Simulation summary

compound  system  functional  remark  shortest edge of the pseudocubic cell [Å]  middle edge of the pseudocubic cell [Å]  longest edge of the pseudocubic cell [Å]
antipolar orthorhombic (Pbca) Hf0.25Zr0.75O2 with Ga on 12.5% of the cation sites and compensating vacancies on 3.12% of the O sites  stress-free, one quasi-random Zr21Hf7Ga4O62 cell  GGA-PBEsol  not checked against measurements  5.023  5.055  5.181
vacancy-compensated Gd-doped Pca2₁ HfO2, Gd on 6.25% of cation sites and vacancies on 1.56% of O sites  epitaxial constraint: polar phase (111), biaxial strain 0%, orientation of lowest energy for this phase, 1 SQS, Hf30Gd2O63  r²SCAN+rVV10  not checked against measurements  5.038  5.082  5.246
antipolar orthorhombic (Pbca) ZrO2 with N on 1.56% of the anion sites and F on 1.56% of the anion sites  unstrained Zr32O62NF supercell  r²SCAN+rVV10  not checked against measurements  5.038  5.093  5.260
non-polar Pbcn phase of HfO2 with 6.25% of the cations replaced by In and 1.56% of the O sites vacant for charge compensation  epitaxial constraint: polar phase (001), biaxial strain -2%, orientation of lowest energy for this phase, 1 SQS, Hf30In2O63  r²SCAN+rVV10  not checked against measurements  4.928  5.127  5.703
(Sc, W) co-doped monoclinic ZrO2 (P21/c) with 12.5% Sc and 6.25% W on the cation sites  unstressed, disorder represented by a single Zr26Sc4W2O64 quasirandom cell  HSE06  not checked against measurements  5.128  5.174  5.307
(Sr, Nb) co-doped monoclinic ZrO2 (P21/c) with 3.12% Sr and 6.25% Nb on the cation sites  unstressed, disorder represented by a single Zr29Nb2SrO64 quasirandom cell  GGA-PBEsol  not checked against measurements  5.132  5.218  5.294
vacancy-compensated Ga-doped Pca2₁ Hf0.5Zr0.5O2, Ga on 12.5% of cation sites and vacancies on 3.12% of O sites  epitaxial constraint: polar phase (001), biaxial strain +2%, orientation of lowest energy for this phase, 1 SQS, Hf14Zr14Ga4O62  r²SCAN+rVV10  not checked against measurements  4.965  5.115  5.356
(Ba, Ta) co-doped monoclinic HfO2 (P21/c) with 6.25% Ba and 12.5% Ta on the cation sites  unstressed, disorder represented by a single Hf26Ta4Ba2O64 quasirandom cell  r²SCAN  not checked against measurements  5.147  5.196  5.421